DFT results

Task: estimate the PBEsol result for SmLaSb2Te2 in P4mm (under biaxial strain of -0.75% in the (100) plane).
Answer: unit-cell edge length c 9.231 Å, density 7.532 g cm⁻³, average nearest-neighbor distance 3.136 Å, shortest La–neighbor distance in the first coordination shell 3.183 Å, longest center-to-vertex distance in the La coordination polyhedron 3.398 Å and lattice strain Δd/d0 of the (100) planes 0.642 %

Task: estimate the PBEsol result for cadmium sulfide in P63mc (under biaxial strain of +1% in the (10-10) plane).
Answer: unit-cell edge length c 27.19 Å, density 4.794 g cm⁻³, average nearest-neighbor distance 2.530 Å, shortest Cd–neighbor distance in the first coordination shell 2.530 Å, longest center-to-vertex distance in the Cd coordination polyhedron 2.536 Å and lattice strain Δd/d0 of the (10-10) planes -1.122 %
When unstrained CdS (greenockite, P63mc) is measured, the density is 4.8 g/cm³ (specific gravity of mineral).